First-principles data

The band of the wag of NH2 bonded to two Hf (mixed with the twist of NH2 bonded to two Hf; 3 modes per cell) at the reacting site before the step N-H* + HfCl4 → N-HfCl3* + HCl on aminated monoclinic HfO2(001), with 3.8 bridging NH2 and 3.8 bridging OH per nm² (1.1 nm² cell) was studied in GGA-PBEsol (remark: not checked against measurements), where its IR band intensity per simulation cell (electric field along the surface normal) equals 3.4 km/mol. Within RPBE-D3//r²SCAN+rVV10, BCl3 on bare (unpassivated) zincblende ZnS(110) (coverage 0.82 per nm², intact) (remark: the same calculation in r2SCAN+rVV10 missed its lab check) is found to have an adsorbate binding energy E_b (more negative = stronger binding) of -0.69 eV. Within r²SCAN+rVV10, N-doped tetragonal (P42/nmc) Hf0.5Zr0.5O2 with N on 3.12% of anion sites and charge-compensating O vacancies on 1.56% of O sites (clamped to the polar phase's (111) plane at 0% biaxial strain, in its own lowest orientation, one quasi-random Hf16Zr16O61N2 cell) is found to have a mean net Bader charge of Hf of 2.73 e, a mean net Bader charge of Zr of 2.68 e, a mean net Bader charge of O of -1.36 e and a mean net Bader charge of N of -1.76 e. Within PBEsol on r²SCAN geometries, interstitial H (1.6 Å into the monoclinic HfO2(010) from the electrode's outer plane; nearest its centre are H at 0.0 Å, Mo at 1.8 Å and Hf at 2.0 Å) in a stack of monoclinic HfO2(010) sandwiched between Mo(110) electrodes with 5.6 additional O atoms/nm² (remark: atoms' shifts narrowly missed their lab check; one small model of the interface) is found to have a defect-induced Mo 3d BE shift in the initial-state approximation (one atom, 1.8 Å from the defect center) of 0.01 eV, a defect-induced Hf 4f BE shift in the initial-state approximation (one atom, 2.0 Å from the defect center) of -0.29 eV, a defect-induced O 1s BE shift in the initial-state approximation (one atom, 2.4 Å from the defect center) of 0.02 eV, an initial-state O 1s BE shift due to the defect for the atom with the lower of 2 distinct values 2.6 Å from its center of -0.16 eV, a defect-induced O 1s core-level binding energy shift (initial-state approximation, single atom at 2.6 Å from the defect centre, higher-valued of 2 groups there) of -0.10 eV and an initial-state O 1s BE shift due to the defect for the atom with the lower of 2 distinct values 2.7 Å from its center of -0.17 eV. Within RPBE//rev-vdW-DF2, the reaction SiH4* → SiH3* + H* on Ru/Si-terminated CsCl-type RuSi(110) precovered with 8.2 Cl per nm² (0.97 nm² cell) (remark: not checked against measurements; the surface itself rearranges; the layer rearranges into a lower form than its reference; the layer has a lower arrangement that the search missed; the search may have missed a lower arrangement of the layer) is found to have an energy change of the surface reaction, each species adsorbed on its own of 0.14 eV. Within r²SCAN+rVV10, layered hexagonal (held flat) AlN with Mg on 16.7% of the cation sites and Hf on 16.7% of the cation sites (clamped to the wurtzite phase's (0001) plane at -3% biaxial strain, one quasi-random Al32Mg8Hf8N48 cell) (remark: not checked against measurements) is found to have an energy difference from the wurtzite film, E − E_film(wurtzite) of 484.6 meV per formula unit. a shorted metal-ferroelectric-metal structure of Pca2_1 Hf0.5Zr0.5O2(001) with N-terminated TiN(111) as top and bottom electrodes (8 cation planes thick, ordered alloy, rock-salt TiN strained to fit the film, abrupt single-domain model, polarization counted from cubic fluorite, with 1/2 O added and 1/2 H added for each outermost cation at its top interface, polarized toward the top interface, planes counted from the interface that the polarization points away from) was studied in r²SCAN+rVV10 (remark: not checked against measurements; an electrode reconstructed), where its out-of-plane polar offset Δz(cation–anion) at cation plane 2 equals 0.29 Å, its out-of-plane polar offset Δz(cation–anion) at cation plane 3 equals 0.30 Å, its out-of-plane polar offset Δz(cation–anion) at cation plane 4 equals 0.30 Å, its out-of-plane polar offset Δz(cation–anion) at cation plane 5 equals 0.30 Å, its out-of-plane polar offset Δz(cation–anion) at cation plane 6 equals 0.30 Å and its out-of-plane polar offset Δz(cation–anion) at cation plane 7 equals 0.32 Å. Within r²SCAN, a Zn atom (bonded to 5 O; 2.49 Å from the defect) at interstitial H (charge +1; as a hydroxyl; nearest metals Zn at 2.4 Å, Zn at 2.5 Å, Zn at 2.5 Å, In at 2.6 Å and In at 2.7 Å) in amorphous In-Ga-Zn oxide (In:Ga:Zn = 5:1:3) (remark: such values missed their lab check; a learned potential made the glass; the structure isn't a minimum in HSE06; includes a lasting rearrangement of the glass; the sign means little, as η is near 1) is found to have a C_Q(⁶⁷Zn) of -13.4 MHz and an electric field gradient asymmetry parameter of 0.99. Within G0W0@ωB97X-D3(BJ)//ωB97X-D3(BJ), gaseous Ru(CO)(tBu-dad) (name: carbonyl(1,4-di-tert-butyl-1,4-diazabutadiene)ruthenium) (remark: not checked against measurements; a ground state's spin is unsure) is found to have a binding energy of occupied level 1 counted down from the HOMO, degenerate levels counted once of 6.3 eV, a binding energy of occupied level 2 counted down from the HOMO, degenerate levels counted once of 7.3 eV, a binding energy of occupied level 3 counted down from the HOMO, degenerate levels counted once of 7.6 eV, a binding energy of occupied level 4 counted down from the HOMO, degenerate levels counted once of 7.8 eV, a binding energy of occupied level 5 counted down from the HOMO, degenerate levels counted once of 9.7 eV and a binding energy of occupied level 6 counted down from the HOMO, degenerate levels counted once of 11.1 eV. Within HSE, Au on Si's site next to interstitial Mn in diamond cubic Si (Fd-3m) (net spin 3 μB at charge +1 and 4 μB at charge 0) (remark: may be a broken-symmetry spin state; such barriers missed their lab check, and real ones can be far lower) is found to have a nonradiative electron capture barrier in the Marcus approximation, charge state +1 before capture of 0.88 eV and a Marcus barrier for valence-band hole capture by the 0 charge state of 0.36 eV. The Li-Al pair (Li_Mg–Al_Mg) in rock salt MgO (in its lowest form at each charge) was studied in DD-r²SCAN (remark: not checked against measurements), where its (+/0) charge transition level above the VBM equals 1.07 eV, its dε(+1/0)/dP, referenced to the VBM equals -11 meV/GPa and its ∂(E_CBM − ε(+1/0))/∂P equals 76 meV/GPa. Within r²SCAN, an In atom (bonded to 5 O; to 6 O without the defect; 2.16 Å from the defect) at an O vacancy (charge +2; the missing O was bonded to 3 In and 1 Zn; nearest metals Zn at 2.1 Å, In at 2.2 Å, In at 2.4 Å, In at 2.6 Å and In at 3.5 Å) in amorphous In-Ga-Zn oxide (In:Ga:Zn = 2:1:3) (remark: not checked against measurements; a learned potential made the glass; includes a lasting rearrangement of the glass; without the cell's charged background, about 0.2 eV higher per unit of positive charge; with the core hole its sign may differ) is found to have an initial-state In 1s binding energy relative to the average for indium in the defect-free film of 0.07 eV and an In 1s binding energy shift in the initial-state approximation, relative to the same atom without the defect of 0.41 eV. niobium adatom on a free-standing trigonal-prismatic (2H) MoS2 monolayer was studied in HSE (remark: the same atoms are lower as another defect; such sites, shapes and spins missed their lab check), where its Δz of Nb above the outermost atomic plane (q = +1) equals 1.52 Å, its Bader (QTAIM) charge of the Nb atom, q = +1 equals 1.17 e, its total spin magnetization for charge state 0 equals 5 μ_B, its shortest Nb–S bond length, charge state 0 equals 2.37 Å, its Δz of Nb above the outermost atomic plane (q = 0) equals 1.42 Å and its Bader (QTAIM) charge of the Nb atom, q = 0 equals 1.08 e. Within DLPNO-CCSD(T)/CBS//B3LYP-D4 plus ωB97M-V/SMD solvation, the HCl + Zn(OH)(TeH)(H2O)2 reaction yielding ZnCl(OH)(H2O)2 + TeH2 in water (undissociated molecules at 1 mol/L in pure water, no explicit solvent) (remark: checked against only a few measurements) is found to have a ΔG_rxn at 25 °C of -33.4 kJ/mol. Within HSE06 on r²SCAN geometries, an O atom (bonded to 1 In, 2 Ga and 1 Zn at 1.94 to 2.10 Å) (the lower in coupling of 2 such) in amorphous In-Ga-Zn-O (In:Ga:Zn = 1:2:1) (defect-free, quenched sample 8) (remark: such values missed their lab check; a learned potential made the glass) is found to have an oxygen-17 quadrupolar coupling C_Q of -2.65 MHz. A C atom (bonded to 3 H and N; one of 4 alike) of intact adsorbed Hf(NEtMe)4 on bare NiSi(010), in the setting Pnma, whose b is the shortest axis (coverage 0.44 per nm²) was studied in r²SCAN on r²SCAN+rVV10 geometries (remark: the thin slab distorts; the surface is metastable, as it has a lower form), where its net Bader charge of the carbon atom in the ground state equals 0.36 e and its max–min spread in initial-state C 1s chemical shifts among like atoms equals 0.30 eV. Within transition-state theory on r²SCAN+rVV10, the etch step (*NH)SiF(CH3)2 + HF(g) → *NH2 + SiF2(CH3)2(g) (HF breaking the last Si-N back bond) on α-cristobalite SiO2(101) with 4.9 single silanols per nm² (1.63 nm² cell) (remark: this method missed its lab check on barriers) is found to have a log10 of the reaction rate per free site in s⁻¹ from the gas phase at 1 Torr and 25 °C of 0.1, a log10 of the reaction rate per free site in s⁻¹ from the gas phase at 1 Torr and 250 °C of 1.2, a log10 of the reaction rate per free site in s⁻¹ from the gas phase at 1 Torr and 600 °C of 1.9, a log base 10 of the per-second reaction rate constant of the adsorbed species at 25 °C of 3.5, a log base 10 of the per-second reaction rate constant of the adsorbed species at 250 °C of 7.2 and a log base 10 of the per-second reaction rate constant of the adsorbed species at 600 °C of 9.1. Within LAK on r²SCAN geometries, an In atom (with a share of the trapped electrons; neighbours O at 2.15, 2.15, 2.21, 2.26 and 2.29 Å; nearest metal Ga at 3.02 Å; 2.08 Å from the defect) at an O vacancy (charge 0; the missing O was bonded to 4 In; nearest metals In at 1.8 Å, In at 2.1 Å, In at 2.4 Å, In at 2.6 Å and In at 3.8 Å) in amorphous In-Ga-Zn oxide (In:Ga:Zn = 3:1:1) (remark: such values missed their lab check, which had only other elements; a learned potential made the glass) is found to have a ¹¹⁵In quadrupolar coupling constant C_Q of 105 MHz and an electric field gradient asymmetry parameter of 0.36. Within r²SCAN with HSE06 band edges, interstitial P in Si2CN4 (Aea2) (with chemical potentials relative to the elements of -1.09 eV for P) (remark: a lower state may be missing; the host itself is unstable; the chemical potentials are unsure; an unsure finite-size correction; not checked against measurements) is found to have a defect formation energy ΔH_D,q (q = +3, E_F = E_V) of 0.67 eV, a defect formation energy ΔH_D,q (q = +2, E_F = E_V) of 1.47 eV and a defect formation energy ΔH_D,q (q = -3, E_F = E_V) of 16.82 eV. Within RPBE//rev-vdW-DF2, the reaction H2O2* → 2 OH* on Ir(111) precovered with 7.8 CO per nm² (1.03 nm² cell) (remark: not checked against measurements) is found to have an energy change of the surface reaction, each species adsorbed on its own of -1.87 eV. Within r²SCAN-D4//rev-vdW-DF2, the sublimation 1/4 Li4(C4F9O)4(s) → LiC4F9O(g) (C4F9O has SMILES [O-]C(C(F)(F)F)(C(F)(F)F)C(F)(F)F) (molecular crystal, space group P21/c, 4 formula units per primitive cell) (remark: the same calculation in rev-vdW-DF2 missed its lab check on differences between like compounds; the molecule's bonding changes as it leaves the crystal) is found to have an E_sub (no ZPE or thermal corrections) of 194.4 kJ/mol and an enthalpy of sublimation at 298 K, estimated as the static sublimation energy minus 2RT of 189.5 kJ/mol. Within harmonic transition-state theory on rev-vdW-DF2, the reaction Mo(PhMe)2* → Mo(PhMe)* + PhMe* on Mo(110) precovered with 9.1 O per nm² (1.75 nm² cell) (remark: this method missed its lab check on clean surfaces' barriers; includes a transfer of charge that depends on the cell, and is probably overstated; the barrier may be too high, as the path starts above the reactants' lowest state; the path may rise further; only an estimate, as no saddle converged; may be too fast, as any rise to the separated fragments isn't counted) is found to have a log10(k_f/s⁻¹) at 200 °C of -4.1, a log10(k_f/s⁻¹) at 300 °C of -1.4 and a log10(k_f/s⁻¹) at 400 °C of 0.6. The reaction O-H* + O-ZnMe* → (O)2Zn* + CH4 (later ligand exchange; following O-H* + ZnMe2 → O-ZnMe* + CH4; the grafted Zn is bonded to one O and one OH of the surface) on wurtzite-type ZnO(0001) with a hydroxyl coverage of 5.6 bridging OH per nm² (1.08 nm² cell) was studied in r²SCAN+rVV10 (remark: the polar slab has an unscreened field), where its ΔZPE‡ equals -0.10 eV. An O atom (neighbours In at 2.02 Å (which has 5 O), In at 2.05 Å (5 O), Zn at 2.09 Å (5 O), Zn at 2.33 Å (5 O); 2.54 Å from the defect) at an O vacancy (charge +2; the missing O was bonded to 3 In and 1 Zn; nearest metals Zn at 1.8 Å, In at 2.5 Å, In at 2.7 Å, In at 2.7 Å and Zn at 3.0 Å) in a-In-Zn-O (cation ratio In:Zn = 1:1) was studied in HSE06 ΔSCF on r²SCAN geometries (remark: not checked against measurements; a learned potential made the glass; includes a lasting rearrangement of the glass; without the cell's charged background, about 0.2 eV higher per unit of positive charge), where its XPS chemical shift ΔE_b of the O 1s level relative to its mean in the defect-free film equals -0.49 eV. Within PBEsol on HSE06 geometries, Al on Si's site next to B on C's site in 4H-SiC (P63mc) (4H polytype, charge +1, spin 1/2, on the hexagonal site of Si and the quasi-cubic site of C, about Cs symmetry, nucleus: Si with 3 C at 1.87 to 1.90 Å and 1 B at 1.93 Å, 1.93 Å from the atom with the most spin) (remark: this charge is never the stable one; probably depends on the cell's size; the isotropic part lacks core polarization) is found to have an isotropic HFCC of ²⁹Si of 7.20 MHz and an axial spin-dipolar term b of the ²⁹Si A-tensor (A∥ = a_iso + 2b) of 0.33 MHz. Within r²SCAN on HSE06 geometries, Pb on Zr's site in monoclinic ZrO2 (P21/c) (charge +1, spin 1/2, about C1 symmetry, nucleus: Zr with 7 O at 2.08 to 2.23 Å, 2.08 Å from the atom with the most spin) is found to have a quadrupole interaction constant eQV_zz/h for zirconium-91 of -34.3 MHz and a site spin magnetisation (Voronoi-cell integration) of -0.018 electrons. An O atom (in C2CoO2; bonded to C; one of 2 alike) of the adsorbed product of the step O-H* + CoCp(CO)2 → O-Co(CO)2* + CpH on (0001)-oriented α-Al2O3 with its surface hydroxylated to 15.3 bridging OH per nm² (coverage 0.73 per nm²) was studied in HSE06 ΔSCF on r²SCAN+rVV10 geometries (remark: its lab check passed, but had no case like this; the product may have lower forms; less sure, as electrons probably drifted into a level that the hole pulls down), where its O 1s core-level binding energy (CLBE, from the surface's pre-adsorption vacuum level, aligned to one measured peak) equals 538.04 eV and its XPS chemical shift of O 1s from the substrate component equals 3.89 eV. A Ga atom (bonded to 5 O; 2.47 Å from the defect) at interstitial H (charge +1; as a hydroxyl; nearest metals Ga at 2.2 Å, Ga at 2.5 Å, In at 2.7 Å, In at 2.8 Å and Ga at 2.8 Å) in a-In-Ga-O (cation ratio In:Ga = 2:1) was studied in r²SCAN (remark: such values missed their lab check; a learned potential made the glass), where its quadrupole interaction constant C_Q of the ⁷¹Ga nucleus equals 20.4 MHz and its electric field gradient asymmetry parameter equals 0.48. The recoil ejection of Ti(OH) from the surface of hydroxylated anatase TiO2(001), with 4.7 terminal OH per nm² (kick along the outward normal to the group Ti(OH) as a whole, which has 4 Ti-O bonds to the surface and whose Ti lies 2.25 Å below the highest atom, 1.28 nm² cell at 0 K) was studied in PBEsol on r²SCAN geometries (remark: not checked against measurements), where its frozen-geometry removal energy E_rem of neutral Ti(OH) equals 17.45 eV. CoF2 on the Co/Si-terminated (110) surface of CoSi2 was studied in optB88-vdW//rev-vdW-DF2 (remark: the same calculation in rev-vdW-DF2 missed its lab check; some starts fell apart, so it may be short-lived), where its adsorption energy ΔE_ads (exothermic negative) equals -2.67 eV and its formation energy relative to Co(s), HF(g) and H2(g) equals -0.43 eV. Sc on Ga's site next to interstitial N in wurtzite GaN (P63mc) (charge +2, spin 1/2, about Cs symmetry) was studied in DD-PBE0 on HSE06 geometries, where its combined contribution of all gallium atoms to the net spin magnetisation equals 0.08 electrons, its combined contribution of all nitrogen atoms to the net spin magnetisation equals 0.89 electrons and its combined contribution of all scandium atoms to the net spin magnetisation equals 0.02 electrons. Within r²SCAN, carbon-doped cubic BN (space group F-43m), 6.25% N-site substitution, 5.3×10²¹ cm⁻³ (periodic array of neutral dopants, at the undoped r2SCAN lattice) (remark: the same calculation in HSE06 missed its lab check) is found to have a spin-orbit correction to the optical mass of the rigid-band host at equal hole concentration of 0.0 %.